DFT results

Calculations on O vacancy in amorphous In–Ga–O with a cation ratio In:Ga of 1:2 (averaged across samples) with DD-PBE0 (remark: a learned potential made the glass; not checked against measurements) yield a long-range diffusion barrier relative to the most stable site, q = +2 of 1.60 eV.